DFT results

- CaPdIn2, (001) film, about 8 Å thick, with Cd for the outermost In: vdW-DF-cx work function φ 3.97 eV
- Cu7Al3 (110) surface (C2/m, monoclinic), t_film = 7.1 Å: PBEsol (remark: doubtful: the cells may differ in a second way, such as a distortion that only some of them made, so their differences needn't come from the stated change) work function φ 4.54 eV
- EuCoGe3 (I4mm), (100) surface, 4.2 Å film: PBEsol work function φ 4.15 eV
- EuAuAs (11-20) surface (P63/mmc, hexagonal), t_film = 6.6 Å: PBEsol work function φ 3.85 eV
- Y4HfN5 (I4/m), (110) surface, 10.7 Å film: HSE06 work function φ 1.78 eV
- Ti3Mo3Ge2Si (P-62m), (10-10) surface, 18.1 Å film: optPBE-vdW work function φ 4.36 eV
- ordered Mg0.2Zn0.8Zr (101) surface (P4/mmm, tetragonal), t_film = 13.0 Å: PBEsol work function φ 3.91 eV
- HfB (001) surface (Cmcm, orthorhombic), t_film = 6.4 Å: optB86b-vdW work function φ 3.51 eV
- Y2Co2Ga (100) surface (Cmmm, orthorhombic), t_film = 3.7 Å: HSE06 (remark: doubtful) work function φ 3.01 eV
- IrPTe, (100) film, about 10 Å thick (on the ordered crystal's own axes), with Se for the outermost Te: r2SCAN work function φ 5.03 eV
- Ti4CoAl3 (010) surface (Cm, monoclinic), t_film = 6.0 Å: LDA (remark: doubtful: the cells may differ in a second way, such as a distortion that only some of them made, so their differences needn't come from the stated change) work function φ 3.73 eV
- PtCu3 (100) surface (I4/mmm, tetragonal), t_film = 7.4 Å: PBEsol work function φ 5.04 eV
- IrRh2Zn (100) surface (I-4m2, tetragonal), t_film = 7.6 Å: rVV10 work function φ 5.20 eV
- TaSiC2 (Cm), (010) surface, 8.1 Å film: SOGGA work function φ 3.98 eV
- SrAu6Ge (R-3m), (10-10) surface, 9.9 Å film: HSE06 work function φ 4.23 eV
- NiSnSb2 (11-20) surface (P3m1, trigonal), t_film = 8.2 Å: r2SCAN work function φ 4.28 eV